Calculations on the sulfur–sulfur complex (S(O)–S(O)) in β-gallium oxide (charge +1, spin 1/2, on the O site with 3 Ga at a mean 1.91 Å and the O site with 3 Ga at a mean 1.91 Å, about Ci symmetry, nucleus: Ga with 5 O at 1.93 to 2.09 Å and 1 S at 2.36 Å, 2.36 Å from the atom with the most spin, mean of 2 alike) with HSE06 hybrid DFT (remark: this charge is never the stable one; the isotropic part lacks core polarization) yield a principal value of A(⁶⁹Ga) closest to zero of 183 MHz, an intermediate-magnitude principal value of the ⁶⁹Ga hyperfine tensor of 184 MHz and a principal value of A(⁶⁹Ga) with the greatest magnitude of 231 MHz. With HSE06 hybrid DFT, we obtain for the manganese–lithium complex (Mn(Ga)–Li(i)) in wurtzite gallium nitride (charge +1, spin 2, about C1 symmetry, nucleus: Ga with 4 N at 1.88 to 2.00 Å and 1 Li at 2.33 Å, 3.39 Å from the atom with the most spin) (remark: the isotropic part lacks core polarization) a principal value of A(⁶⁹Ga) closest to zero of 20.2 MHz, an intermediate-magnitude principal value of the ⁶⁹Ga hyperfine tensor of 20.5 MHz and a principal value of A(⁶⁹Ga) with the greatest magnitude of 24.8 MHz.